Computed values

Q: What does TASK give for a Si vacancy with added 2 H near the interface of SiO2 on 4H-SiC(11-20) (2.3 Å deep in the 4H-SiC, measured from interface 1) (remark: one site in one model; the same calculation in HSE06 missed its lab check)?
A: The transition level above valence band of 4H-SiC (-1/-2) is 2.01 eV.